Computed values

| Crystal | Symmetry | Case | Theory | Result |
|---|---|---|---|---|
| orthorhombic KMnPuS₃ | Cmcm, #63 | - | r2SCAN+rVV10 shifted to the HSE06 gap | refractive index na at 589 nm 2.36; b-axis refractive index at 589 nm 2.11; n (E ∥ c, λ = 589 nm) 2.47 |
| cubic Fr₂KCeF₆ | Fm3̄m, #225 | - | r2SCAN+U | ΔEf -3.53 eV atom⁻¹ |
| monoclinic Sc₆CS₂ | P2₁/c, #14 | - | DFT-r2SCAN | electric field gradient Vzz at C 0.37 ×10²¹ V/m²; carbon electric field gradient (EFG) asymmetry parameter 0.55; electric field gradient Vzz at S 1.78 ×10²¹ V/m²; sulfur electric field gradient (EFG) asymmetry parameter 0.49; magnitude of CQ(S) 2.98 MHz; highest nuclear quadrupole resonance frequency of sulfur 1.55 MHz |
| tetragonal TiFe₂Ni₉ | P4/mmm, #123 | - | DFT-r2SCAN | net magnetization 0.95 T; DOS spin polarization at EF -61 % |
| monoclinic Cu₄GeS₄ | P2₁/c, #14 | - | r2SCAN shifted to the HSE06 gap | calculated E_onset − Eg 0.07 eV; energy at which direct absorption first reaches 10 per micrometre 2.44 eV; direct optical absorption coefficient α at λ = 589 nm 7.6 per μm; ideal solar conversion efficiency of a 0.5 micron thick PV cell without phonon-assisted absorption 30.9 % |
| monoclinic La₂ScSb₃ | C2/m, #12 | - | r2SCAN+rVV10 | average Bader charge of La 1.56 e; average Bader charge of Sc 1.61 e; average Bader charge of Sb -1.58 e |
| trigonal Ba₃CdPu₂O₉ | P3̄m1, #164 | - | DFT-r2SCAN | NN Pu–O separation 2.07 Å; NN Cd–O separation 2.26 Å; NN Ba–O separation 2.98 Å |
| cubic CaTa₂O₆ (calcium metatantalate) | Pm3̄, #200 | - | DFT-r2SCAN | average Bader charge of Ca 1.64 e; average Bader charge of Ta 3.06 e; average Bader charge of O -1.29 e |
| orthorhombic Ti₆AgIn₅ | Cmmm, #65 | - | DFT-r2SCAN | avg. Bader vol. (Ti) 13.7 Å³; avg. Bader vol. (Ag) 22.9 Å³; avg. Bader vol. (In) 24.5 Å³ |
| orthorhombic Na₅PS₄F₂ | Amm2, #38 | - | DFT-HSE06 | calculated E_gap 3.68 eV |
| orthorhombic Cu₃TiF₈ | C222, #21 | - | r2SCAN+U | calculated density 3.92 g cm⁻³ |
| monoclinic CaAc₂VO₆ | P2₁/c, #14 | - | r2SCAN+U | splitting between the top valence band and the next same-spin band 0.00 eV |
| hexagonal Y₂Fe₃Ir | P6₃/mmc, #194 | 193Ir Mössbauer resonance | DFT-r2SCAN | Ir isomer shift δ (vs. Ir metal) 1.53 mm/s |
| monoclinic Sc₂WMoC₃ | Cm, #8 | - | DFT-r2SCAN | real part ε1 of the complex permittivity for 633 nm light 1.1; imaginary part of the dielectric constant at a wavelength of 633 nm 15 |
| triclinic C₁₃H₁₂O₂ | P1̄, #2 | - | r2SCAN+rVV10 | bulk elastic modulus 13 GPa |
| tetragonal Ca₂NpF₈ | I4/mmm, #139 | - | r2SCAN shifted to the HSE06 gap | energy at which direct absorption first reaches 1 per micrometre 6.98 eV; calculated E_onset − Eg 2.90 eV; energy at which direct absorption first reaches 10 per micrometre 7.14 eV; direct optical absorption coefficient α at λ = 589 nm 0.00 per μm; ideal solar conversion efficiency of a 0.5 micron thick PV cell without phonon-assisted absorption 0.0 % |